Computed values

formula  symmetry  system  functional  energy of substitution [eV]
ZrNiCuSi2  I-4m2  Y_{Zr} center, 1 out of 5  HSE06  0.0
Ca2Mg5As3N2  I4/mmm  Si_{As} center (12-fold site), 1 out of 12  PET-OMat-S (machine-learned potential)  2.0
ZrCuGe  P4/nmm  Ni substituting for Cu, 1 in 8  r²SCAN  -0.4
Zr4S5SeTe2  Pm  N_{S} center (site 5 of 5), 1 out of 15  HSE06+D3(BJ)  1.3